First-principles data

crystal & symmetry & case & functional & remark & result \\
\hline
sixth intermediate in the aqueous cleavage of the Si-N bond of Si(NH2)2(OH)-NHSiH3 (a cluster model of silicon nitride) by HF & - & 6 further explicit waters, etchant at 1 mol/L, associative path; at this point: adduct & ωB97M-V/SMD//B3LYP-D4 & - & bond order (Wiberg) of the Si–N linkage to the departing fragment 0.40; IAO-derived charge of the silicon center 1.79 e; IAO partial charge of the leaving nitrogen atom -0.93 e; Wiberg bond index of the newly formed Si–F bond 0.47 \\
cubic BAs & F-43m & vacancy of As next to interstitial H, charge +1, C3v symmetry, further mode above the host's phonon bands: the highest of 2, largest on a B with 3 As as neighbours & r2SCAN meta-GGA & - & ω_harm 751 cm⁻¹ \\
free-standing (101) slab of polar orthorhombic (Pca21) ZrO₂ with 8 cation layers & - & polar axis c, at +1.5% biaxial strain, with 1 × (OH⁻ added on the positive face and H⁺ added on the negative face) per 38 Å² cell & HSE06 on r2SCAN+rVV10 geometries & not checked against measurements; the bare film is only metastable & reaction energy relative to the bare film per pair of charges added to the surfaces, with uptake of H₂O (negative if favorable) -2.759 eV \\
tin-doped AlP (F-43m) with a dopant concentration of 3.8×10²⁰ atoms/cm³ (1.56% of the aluminum replaced) & - & periodic array of neutral dopants, at the undoped r2SCAN lattice, no spin-orbit coupling & HSE06 on r2SCAN geometries & not checked against measurements & no. of mobile electrons per dopant atom 1; theoretical host bandgap before doping 2.286 eV \\